Calculated properties

| formula | symmetry | case | theory | result |
|---|---|---|---|---|
| Li2TaNbS6 | R3 | +2% biaxial strain in the (0001) plane | DFT-PBE | lattice strain Δd/d<sub>0</sub> of the (0001) planes -1.365 % |
| Mg3ZnO4 | Cmmm | -1% biaxial strain in the (001) plane | MACE-MPA-0 (machine-learned potential) | strain energy 2.073 meV atom⁻¹; direction-averaged in-plane stress σ<sub>ip</sub> (positive for tension) -3.448 GPa |
| zirconium iodide ZrI<sub>4</sub> | P2/c | uniaxially strained by +2.4% along [100] | PBE+D3(BJ) | V/N 40.2 Å^3/atom |
| HfZrSn2O8 | P-4m2 | - | LAK | calculated minimum vertical band gap 4.176 eV |
| lithium manganese tantalum oxide Li<sub>2</sub>MnTa<sub>3</sub>O<sub>8</sub> | R3m | uniaxially strained by +3% along [0001] | DFT-PBEsol | mean ε<sub>trans</sub> -0.685 % |
| ReTi2WS8 | P-6m2 | +0.8% biaxial strain in the (0001) plane | DFT-PBE | calculated bandgap 0.00 eV |
| HfPbSiGeO8 | Imm2 | - | SevenNet-0 (machine-learned potential) | V/N 11.1 Å^3/atom |
| Cd4 Se1 Te3 | P-43m | strained +3.6% in shear between [001] and [110] | bond-order (force field) | strain energy 2.843 meV atom⁻¹; shear component of the stress tensor 0.782 GPa |